DFT-r2SCAN gives intermetallic Nb4Pt (C2/m, No. 12) a volume of 17.2 Å³/atom.
DFT-r2SCAN predicts that La2Rh2Au (Cmmm) has an energy of formation of -0.80 eV/atom.